Simulation summary

r²SCAN predicts that a (010)-oriented surface of SrPtCuAl₅ intermetallic (Imm2, #44) (7.3 Å slab) (remark: doubtful) has a density of states within about 0.2 eV of the Fermi level of 0.566 states/eV per atom.